{"compound": "Ta4CoB", "space_group": "P4/mcc", "method": "r2SCAN meta-GGA", "remark": "metallic, and in good metals electrons carry most of the heat", "B/G ratio": 1.88, "longitudinal wave velocity [km s⁻¹]": 5.27, "vt [km s⁻¹]": 2.94, "vm [km s⁻¹]": 3.27, "Debye temp. [K]": 400, "theoretical minimum κL [W/m·K]": 1.0}
{"compound": "C17H12ClNO", "space_group": "P-1", "method": "r2SCAN+rVV10", "B/G ratio": 2.81, "longitudinal wave velocity [km s⁻¹]": 3.50, "vt [km s⁻¹]": 1.72, "vm [km s⁻¹]": 1.93, "Debye temp. [K]": 267, "theoretical minimum κL [W/m·K]": 0.83}
{"compound": "CaFe2C2", "space_group": "Fddd", "method": "r2SCAN meta-GGA", "remark": "metallic, and in good metals electrons carry most of the heat", "B/G ratio": 2.20, "longitudinal wave velocity [km s⁻¹]": 7.94, "vt [km s⁻¹]": 4.22, "vm [km s⁻¹]": 4.72, "Debye temp. [K]": 632, "theoretical minimum κL [W/m·K]": 1.8}
{"compound": "Y4ScS7", "space_group": "Cm", "method": "r2SCAN meta-GGA", "remark": "metallic, and in good metals electrons carry most of the heat", "B/G ratio": 1.96, "longitudinal wave velocity [km s⁻¹]": 5.99, "vt [km s⁻¹]": 3.30, "vm [km s⁻¹]": 3.68, "Debye temp. [K]": 390, "theoretical minimum κL [W/m·K]": 0.89}
{"compound": "YScSi", "space_group": "I4/mmm", "method": "r2SCAN meta-GGA", "remark": "metallic, and in good metals electrons carry most of the heat", "B/G ratio": 1.39, "longitudinal wave velocity [km s⁻¹]": 6.23, "vt [km s⁻¹]": 3.78, "vm [km s⁻¹]": 4.17, "Debye temp. [K]": 438, "theoretical minimum κL [W/m·K]": 0.95}
{"compound": "HfSn(BO3)2", "space_group": "R-3", "method": "r2SCAN meta-GGA", "B/G ratio": 2.43, "longitudinal wave velocity [km s⁻¹]": 5.61, "vt [km s⁻¹]": 2.89, "vm [km s⁻¹]": 3.24, "Debye temp. [K]": 421, "theoretical minimum κL [W/m·K]": 1.2}
{"compound": "ordered Ba0.5Ca1.5Ga", "space_group": "Cmmm", "method": "r2SCAN meta-GGA", "remark": "metallic, and in good metals electrons carry most of the heat", "B/G ratio": 2.67, "longitudinal wave velocity [km s⁻¹]": 3.46, "vt [km s⁻¹]": 1.73, "vm [km s⁻¹]": 1.94, "Debye temp. [K]": 174, "theoretical minimum κL [W/m·K]": 0.35}
{"compound": "Ca4YZn5", "space_group": "P4/mmm", "method": "r2SCAN meta-GGA", "remark": "metallic, and in good metals electrons carry most of the heat", "B/G ratio": 1.56, "longitudinal wave velocity [km s⁻¹]": 4.36, "vt [km s⁻¹]": 2.56, "vm [km s⁻¹]": 2.84, "Debye temp. [K]": 293, "theoretical minimum κL [W/m·K]": 0.63}